Computed values

titanium (Cmcm, #63); r²SCAN; interband ε2 (0.5 eV) 53; interband ε2 (0.75 eV) 40; interband ε2 (1 eV) 37; interband ε2 (1.25 eV) 33; interband ε2 (1.5 eV) 33; interband ε2 (2 eV) 27